First-principles data

compound  system  functional  remark  result
amorphous InGaZnO4  Zn atom (bonded to 5 O; to 4 O without the defect; 2.22 Å from the defect) at interstitial H (charge +1; as a hydroxyl; nearest metals Zn at 2.2 Å, Zn at 2.4 Å, In at 2.5 Å, Ga at 2.7 Å and Ga at 2.8 Å)  r²SCAN  such values missed their lab check; a learned potential made the glass  zinc-67 quadrupolar coupling C_Q -12.0 MHz; electric field gradient asymmetry parameter 0.77
non-crystalline In–Ga–Zn oxide with [In]:[Ga]:[Zn] = 5:1:6  Zn atom (bonded to 4 O; 3.81 Å from the defect) at an O vacancy (charge +2; the missing O was bonded to 4 In; nearest metals In at 1.7 Å, In at 2.1 Å, In at 2.3 Å, In at 2.5 Å and Zn at 3.2 Å)  LAK on r²SCAN geometries  such values missed their lab check; a learned potential made the glass; includes a lasting rearrangement of the glass  zinc-67 quadrupolar coupling C_Q -31.6 MHz
amorphous In-Zn-O with In:Zn = 1:3  Zn atom (neighbours O at 1.95, 1.97 and 2.03 Å; H at 1.64 Å; nearest metal Zn at 2.82 Å; 1.64 Å from the defect) at an O vacancy holding one H (charge -1; as H on metal; the missing O was bonded to 2 In and 2 Zn; nearest metals Zn at 1.8 Å, In at 2.0 Å, In at 2.3 Å, Zn at 2.4 Å and Zn at 3.3 Å)  r²SCAN  such values missed their lab check; a learned potential made the glass; it may ionize in a larger cell; metals trap two of the electrons, and in HSE06 such forms are almost never as stable as charge +1  zinc-67 quadrupolar coupling C_Q 18.0 MHz; electric field gradient asymmetry parameter 0.64
non-crystalline In–Ga–Zn oxide with [In]:[Ga]:[Zn] = 1:1:2  Zn atom (bonded to 3 O; 3.10 Å from the defect) at an O vacancy (charge 0; the missing O was bonded to 1 In and 2 Ga; nearest metals Ga at 1.5 Å, Ga at 1.6 Å, In at 2.3 Å, Zn at 3.1 Å and Ga at 3.4 Å)  r²SCAN  such values missed their lab check; a learned potential made the glass  zinc-67 quadrupolar coupling C_Q 52.9 MHz; electric field gradient asymmetry parameter 0.11
non-crystalline In–Ga–Zn oxide with [In]:[Ga]:[Zn] = 1:1:4  Zn atom (neighbours O at 1.94, 1.97 and 2.03 Å; H at 1.67 Å; nearest metal Zn at 2.78 Å; 1.67 Å from the defect) at an O vacancy holding two H (charge +2; as one H on metal and a hydroxyl; the missing O was bonded to 4 Zn; nearest metals Zn at 2.0 Å, Zn at 2.3 Å, Zn at 2.3 Å, Zn at 2.3 Å and Zn at 3.5 Å)  r²SCAN  such values missed their lab check; a learned potential made the glass; the sign means little, as η is near 1  zinc-67 quadrupolar coupling C_Q 15.4 MHz; electric field gradient asymmetry parameter 0.83
amorphous In-Zn-O with In:Zn = 1:1  Zn atom (bonded to 5 O; 2.48 Å from the defect) at interstitial H (charge +1; as a hydroxyl; nearest metals Zn at 2.3 Å, Zn at 2.5 Å, In at 2.7 Å, Zn at 2.7 Å and In at 2.9 Å)  LAK on r²SCAN geometries  such values missed their lab check; a learned potential made the glass; includes a lasting rearrangement of the glass  zinc-67 quadrupolar coupling C_Q 17.4 MHz